crystal	case	method	remark	ΔE$_{form}$ (-2% biaxial strain, (001) plane, q = 0) [meV]
GaN	Ge-N pair (Ge$_{\mathrm{Ga}}$–N$_{\mathrm{i}}$), lowest-energy structure taken separately for each charge	HSE06	it may have changed its form; not checked against measurements	398